DFT results

Task: estimate the RPBE result for O at the N position (ON) in rock-salt titanium(III) nitride (remark: not checked against measurements).
Answer: relaxation volume 1.3 Å³, slope of the formation energy with tensile biaxial strain in the (001) plane -33 meV/% and slope of the formation energy with tensile strain under uniaxial stress along [100] -13 meV/%

Task: estimate the r²SCAN result for off-center O_Si in vanadium disilicide (VSi2) in P6_222.
Answer: relaxation volume (243-site supercell) 2.2 Å³, distance from the defect atom to the nearest Si atom 1.71 Å, displacement of the O defect atom from the center of its site 1.15 Å and Bader charge of the O defect atom -1.47 e